Calculated properties

thermal ALD of CoSi on Co/Si-terminated CoSi(100) from CoCp(CO)2, then SiH4, doses: 10 Pa for 2 s then 100 Pa for 10 s, with 5 s purges by a mean-field microkinetic model on r2SCAN+rVV10//rev-vdW-DF2 (worse than guessing on published processes) (remark: this model missed its lab check; growth from the precursor alone may be false; the model has no sink for the precursor's carbon, so any that stays limits growth; the slab's lower magnetic state isn't used; no growth of CoSi, with solid SiC favoured; that may be false, as this functional puts deposition too far uphill) → net GPC (Co, 100 °C) 0.00 atoms/nm², net GPC (Si, 100 °C) 0.00 atoms/nm², net GPC (Co, 200 °C) 0.00 atoms/nm², net GPC (Si, 200 °C) 0.00 atoms/nm², net GPC (Co, 300 °C) 0.00 atoms/nm², net GPC (Si, 300 °C) 0.00 atoms/nm²